When Li$_{4}$Zr$_{2}$Br$_{9}$Cl$_{3}$ [P1, No. 1] is calculated with r2SCAN meta-GGA, the total magnetic moment per atom is 0.00 μ_B/atom. We ran r2SCAN+rVV10 on Co(IO$_{3}$)$_{3}$ [P6$_{3}$, No. 173] and found that its formation energy is -0.52 eV per atom. When CdMnO$_{2}$ [P4/mmm, No. 123] is calculated with r2SCAN+U, the formation energy is -1.60 eV per atom. When Mn2MoCl7 [P1] is calculated with r2SCAN+rVV10, the atomic volume is 23.1 Å3/atom. When USbS [P4/nmm, No. 129] is calculated with r2SCAN meta-GGA, the mass density is 8.77 g/cm3, the formation energy ΔE$_{cp}$ relative to the most competing phases is -49 meV per atom, the atomisation energy per atom is 4.96 eV per atom and the DOS at E$_{F}$ is 0.50 per eV per atom. We ran r2SCAN meta-GGA on W$_{4}$MnB$_{3}$ [I4/mcm, No. 140] and found that its calculated band gap is 0.00 eV. We ran r2SCAN meta-GGA on Mn$_{3}$FeCo$_{8}$Si$_{4}$ [Pm$\bar{3}$m, No. 221] and found that its total magnetic moment per atom is 1.31 μ_B/atom. When Cs2Te [Pnma] is calculated with r2SCAN+rVV10, the formation energy is -1.26 eV per atom. In the lab, it shows a formation enthalpy of -361.42 kJ/mol (solution calorimetry).